Computed values

PtAu2Zn (space group No. 99); r2SCAN; CIELAB lightness 83; a* value 2; colour coordinate b* 11; metric chroma C*_ab 11
LiPuCl5 (space group C2/c); r²SCAN+rVV10; effective valence band density of states (300 K) 2.1e+20 cm^-3; energy separation to the next valence band of the same spin 0.00 eV; energy spacing ΔE between the α- and β-spin valence-band tops 0.65 eV